Calculated properties

| Compound | Space group | System | Method | Result |
|---|---|---|---|---|
| δ-Pd2Al3 | P-3m1 | - | PET-OMat-S (machine-learned potential) | lowest optical-branch frequency at the BZ center (negative for an imaginary mode) 136.7 1/cm |
| MgVPO$_2$F$_8$ | Cm, #8 | - | HSE06+D3(BJ) | atomic volume 14 Å3/atom |
| FrLuO$_2$ | P6$_3$/mmc, #194 | - | r2SCAN+D3(BJ)-ATM | direction-averaged hole mass m$_h$ (harmonic mean) 0.914 m_e |
| Cd3ZnTe3S | Pmm2 | +2% uniaxial strain along [001] | DFT (PBEsol) | calculated smallest direct gap 0.327 eV |